Computed values

formula & symmetry & case & method & remark & result \\
\hline
Ba8Bi5Se & I-4 & neutral He interstitial, 28-atom cell, from the pure elements & LDA & doubtful: it includes the strain energy of another functional's geometry & E_form 0.35 eV \\
CsMg4Bi3 & P4/mmm & Zn substituting for Mg, 1 in 16 & r²SCAN & - & substitution energy 0.86 eV \\
thallium chromium sulfide TlCr5S8 & C2/m, no. 12 & neutral Cr-site vacancy (V_Cr) (site 1 of 3), 28-atom simulation cell, with respect to the elemental phases & PET-OMat-S (machine-learned potential) & not the ground state & E_form 2.87 eV \\
Ni4Al2Si5Ge & P1, no. 1 & - & HSEsol+SOC & - & computed energy gap 0.00 eV \\
La-Ni-Cu compound LaNi4Cu & F-43m, no. 216 & substitutional Cd impurity at the Cu site (Cd_Cu), 1-in-4 replacement & HSEsol & - & DOS near E_F (about ±0.4 eV) 0.523 states/eV per atom \\
(100)-oriented TiNb3C2N2 surface & I4/mmm, no. 139 & 8.8 Å thick & GGA-PBEsol & - & DOS near E_F (about ±0.2 eV) 0.527 states/eV per atom \\
(010)-oriented Bi2InS4Cl surface & C2/m, no. 12 & 3.9 Å thick & GGA-PBEsol & - & CBM depth below vacuum 4.32 eV \\
yttrium scandium nitride Y3Sc4N7 & R-3m, no. 166 & substitutional Zr impurity at the Y site (Zr_Y) (site 1 of 2), 1-in-9 replacement & r²SCAN & - & substitution energy -0.74 eV \\
SrAl2S4 (strontium thioaluminate) & I422, no. 97 & - & MS1 & - & average electron effective mass 0.62 m_0 \\
Be2SnGeP4 & I-4 & (100) surface, 13.2 Å film & HSE & doubtful: the cells may differ in a second way, such as a distortion that only some of them made, so their differences needn't come from the stated change & computed energy gap 0.45 eV \\
Rh-Co compound RhCo3 & Pm-3m, no. 221 & (311) face, 4.3 Å thick & HSE & doubtful: it includes the strain energy of another functional's geometry & E_surf 2.04 J/m2 \\
(010)-oriented Ga2Ge2O7 surface & P2_1/c, no. 14 & 14.6 Å thick & LDA & doubtful: it includes the strain energy of another functional's geometry & E_surf 1.17 J/m2 \\
(110)-oriented Al2NP surface & Pmc2_1, no. 26 & 12.0 Å thick & r2SCAN+D3(BJ)-ATM & - & VBM depth below vacuum 5.46 eV \\
barium niobium oxide Ba5Nb4O15 & P-3m1, no. 164 & substitutional Sc impurity at the Nb site (Sc_Nb) (3-fold site), 1-in-4 replacement & HSE & - & substitution energy 3.86 eV \\
A15 Mo3Si & Pm-3n & Pb substituting for Si, 1 in 8 & vdW-DF-cx & doubtful: it includes the strain energy of another functional's geometry & substitution energy 3.51 eV \\
MgZnS2 & Pnma & (010) surface, 9.1 Å film & LDA & - & computed energy gap 2.22 eV \\